Ga4PBi2Sb in R3m | PBEsol | atomic volume: 27.9 Å³/atom